ωB97M-V//ωB97X-D3(BJ) gives the unimolecular gas-phase decomposition of BH(OH2) to BH + H2O (remark: not checked against measurements; a structure keeps a stray imaginary mode; the neutral has a lower form) a ΔE_diss(0 K) of 0.34 eV.
PBE0-D3(BJ)//ωB97X-D3(BJ) predicts that the gas-phase dissociative ionization e⁻ + CuCp(NH3) → Cu(NH3)⁺ + Cp + 2 e⁻ (remark: not checked against measurements) has a thermochemical threshold at 0 K of 8.95 eV.
RPBE//r²SCAN+rVV10 gives an inhibitor layer of methanesulfonic acid (bound by MeSO3H → CH3SO3* + ½ H2) on clean (0001) facet of Ru (supercell area of 1.57 nm²) (remark: r2SCAN+rVV10 missed its lab check on layers' densities and losses) an incremental reaction energy per molecule from 3.8 to 4.4 molecules per nm² of -0.14 eV, an incremental reaction energy per molecule from 4.4 to 5.1 molecules per nm² of 0.78 eV, an incremental reaction energy per molecule from 5.1 to 5.7 molecules per nm² of 1.01 eV and an incremental reaction energy per molecule from 5.7 to 6.3 molecules per nm² of 3.09 eV.
ωB97X-D3(BJ) gives gaseous TiCpBr2⁺ (singlet, cation of: dibromo(cyclopentadienyl)titanium) a shortest centre–ligand Ti–C bond distance of 2.275 Å, a longest center-to-ligand Ti–C distance of 2.306 Å, a Ti–Br interatomic distance (central atom to ligand) of 2.286 Å, a Br-Ti-Br bond angle of 115 deg, a smallest Br–Ti–Cp bond angle of 122 deg and a largest Br–Ti–Cp(centroid) angle of 123 deg.
RPBE predicts that silicon substituting for aluminum at the Σ9 (221)[1-10] symmetric tilt grain boundary in CsCl-type RuAl (one solute per 0.80 nm² of boundary area) (remark: not checked against measurements) has an effect of solute on work of separation, per solute atom, Rice-Wang (positive = cohesion-enhancing, negative = embrittling), ground-state solute site on either fracture surface of 0.05 eV.
harmonic transition-state theory on r²SCAN+rVV10//rev-vdW-DF2 gives bond scission in CH2* yielding CH* + H* on hexagonal MoSi2(10-11) terminated by Si atoms (remark: the same calculation in rev-vdW-DF2 missed its lab check on barriers) a log10(kf/s⁻¹) at 200 °C of 4.6, a log10(kf/s⁻¹) at 300 °C of 6.1, a log10(kf/s⁻¹) at 400 °C of 7.1 and a log10 of the reverse rate coefficient in s⁻¹ per surface site at 300 °C, for unit coverages of the reacting species of 5.9.
optB88-vdW//rev-vdW-DF2 gives CH3Cl adsorbed on Ir(111) (remark: the same calculation in rev-vdW-DF2 missed its lab check) an adsorption energy ΔE_ads (exothermic negative) of -0.59 eV and a formation energy w.r.t. CH4(g) + HCl(g) + H2(g) of 0.24 eV.
DFT (r2SCAN) predicts that D0a MoNi3 (with lattice parameters ordered a < b) (remark: not checked against measurements) has a Fermi surface area (both spin channels included) of 29.6 Å⁻², an average Fermi velocity of 3.22 ×10⁵ m/s and a Fermi-level DOS per atom of 0.779 states/(eV atom).
hybrid DFT (HSE06) predicts that Sr on Ga's site in wurtzite GaN (space group P63mc) (in its lowest form at each charge) (remark: not checked against measurements) has a minimum principal component of the elastic dipole tensor for q = 0 (positive = expansive) of 16.6 eV, a second-largest principal component of the elastic dipole tensor for charge state 0 (positive if the defect expands the lattice) of 19.6 eV and a highest principal component of the elastic dipole tensor, P_max (charge state 0, positive for expansion of the host) of 21.3 eV.
transition-state theory on rev-vdW-DF2//r²SCAN+rVV10 gives the reaction BH2* → BH* + H* (decomposition of an adsorbed fragment; the group's H moves to a surface Si atom that is three or more bonds from its site, and its B atom bonds to a surface Si atom that is bonded to its site) at the two atoms of one dimer (Si-BH2 and Si-H) on otherwise clean Si(001)-2×1 with one C atom occupying the closest equivalent top site that is not bonded to the site (surface supercell of 2.36 nm²) (remark: r2SCAN+rVV10 missed its lab check on barriers; the reference surface relaxed to a lower form; the surface rearranged as it relaxed) a log10 of k in 1/s for the activated step at a temperature of 400 °C of 5.1, a log10 of k in 1/s for the activated step at a temperature of 600 °C of 7.0, a log10 of k in 1/s for the activated step at a temperature of 800 °C of 8.1 and a log10 of k in 1/s for the activated step at a temperature of 1000 °C of 8.9.
DFT (r2SCAN) gives a vacancy on an N site in a TaN(001)/a-SiO2/TaN(001) stack enriched by 4.0 O atoms per square nanometre (4.4 Å deep in the electrode from interface 1, site with 6 Ta nearest neighbours, areal density 8.0×10¹³ cm⁻²) (remark: one site in one model; only its sign was checked against measurements) a ΔΦB,n (> 0 when the effective work function increases) of -0.15 eV.
RPBE on rev-vdW-DF2 geometries gives single Li atom on freestanding 1H-TaS2 monolayer with an S divacancy formed by removing the top and bottom S atoms of one column (remark: the same calculation in r2SCAN+rVV10 missed its lab check) a ΔETS for atom permeation, referenced to the gas-phase atom of 0.04 eV and an energy difference between the penetration transition state and an adatom on the pristine sheet, positive if the transition state is higher of 3.30 eV.
hybrid DFT (HSE06) gives W on Li's site in ferroelectric LiNbO3 (space group R3c) (remark: an unsure finite-size correction) an emission bandwidth at room temperature for hole capture by a center of charge +4 of 0.79 eV.
ωB97M-V//ωB97X-D3(BJ) predicts that the gas-phase dissociation SiF(OSiH3)⁻ → Si(OSiH3)⁻ + F (remark: not checked against measurements) has an energy of dissociation at 0 K of 6.11 eV.
HISS predicts that a Ta atom occupying a Si lattice site (Ta_{Si}) in beta-Si3N4 (spin magnetic moments of 0 and 1 μB in charge states -1 and -2, respectively) (remark: the spin is unsure; such values missed their lab check) has a reorganisation energy λ for q = -1, starting at the q = -2 equilibrium geometry of 0.82 eV, a Huang–Rhys factor for lattice relaxation after the charge-state change -2 → -1, evaluated in charge state -1 of 17, an effective phonon energy ħΩ in charge state -1, along the -1/-2 configuration coordinate of 40 meV, a reorganisation energy λ for q = -2, starting at the q = -1 equilibrium geometry of 0.80 eV, a Huang–Rhys factor for lattice relaxation after the charge-state change -1 → -2, evaluated in charge state -2 of 16 and an effective phonon energy ħΩ in charge state -2, along the -1/-2 configuration coordinate of 41 meV.
ωB97M-V//ωB97X-D3(BJ) predicts that the gas-phase reaction SeOBr2⁻ → SeBr2 + O⁻ (remark: not checked against measurements) has an energy of dissociation at 0 K of 4.89 eV.